Simulation summary

compound & symmetry & system & functional & remark & γ$_{surf}$ [J/m²] \\
\hline
Ga$_5$IrSc$_3$ & P$\bar{6}$2m & (10$\bar{1}$0) face, 22.8 Å film & DFT-r2SCAN & - & 1.62 \\
InPt$_2$Mg & I4/mmm & (100) face, 10.4 Å film & r2SCAN+rVV10 & - & 1.54 \\
AlAgAu$_2$ & P4/mmm & (110) face, 8.7 Å film & PET-OMat-S (machine-learned potential) & - & 0.74 \\
InAu$_2$Mg$_3$ & P4/mmm & (101) face, 12.5 Å film & HSE03+SOC & doubtful: it includes the strain energy of another functional's geometry & 0.91 \\